{"formula": "Fe2Ti3V(PO4)6", "sg": "P1", "xc": "r2SCAN+U shifted to the HSE06 gap", "index of refraction at 34° to the b-axis for a wavelength of 589 nm": 1.71, "refractive index at 589 nm in a direction 55° from the a axis": 1.82, "index of refraction at 56° to the b-axis for a wavelength of 589 nm": 1.84}
{"formula": "BaIn2Se2S2", "sg": "Cccm", "xc": "r2SCAN+rVV10 shifted to the HSE06 gap", "refractive index n along [100] at λ = 589 nm": 2.60, "n (E ∥ b, λ = 589 nm)": 2.35, "refractive index n in the crystallographic c direction at λ = 589 nm": 2.47}
{"formula": "Tl2AsCl5", "sg": "I4mm", "xc": "r2SCAN+rVV10 shifted to the HSE06 gap", "n(E ⊥ c) at 589 nm": 2.24, "refractive index n in the crystallographic c direction at λ = 589 nm": 2.06}
{"formula": "RaFeCl4", "sg": "I4122", "xc": "r2SCAN+U+rVV10 shifted to the HSE06 gap", "n(E ⊥ c) at 589 nm": 1.67, "refractive index n in the crystallographic c direction at λ = 589 nm": 1.70}
{"formula": "rubidium bismuth beryllium chloride RbBiBe2Cl8", "sg": "R-3", "xc": "r2SCAN+rVV10 shifted to the HSE06 gap", "n(E ⊥ c) at 589 nm": 1.92, "refractive index n in the crystallographic c direction at λ = 589 nm": 1.94}
{"formula": "C16H14Cu2I2N4S2", "sg": "P2_1/c", "xc": "r2SCAN+rVV10 shifted to the HSE06 gap", "refractive index at 589 nm in a direction 37° from the a axis": 1.97, "n (E ∥ b, λ = 589 nm)": 2.10, "principal index of refraction at λ = 589 nm with vibration direction 33° from c": 2.17}
{"formula": "RaMnOsO6", "sg": "C2", "xc": "r2SCAN+U shifted to the HSE06 gap", "n (E ∥ b, λ = 589 nm)": 1.51, "refractive index n along [100] at λ = 589 nm": 1.72, "refractive index n in the crystallographic c direction at λ = 589 nm": 2.35}
{"formula": "Cs3KTe2O8", "sg": "P-3m1", "xc": "r2SCAN shifted to the HSE06 gap", "n(E ⊥ c) at 589 nm": 1.68, "refractive index n in the crystallographic c direction at λ = 589 nm": 1.72}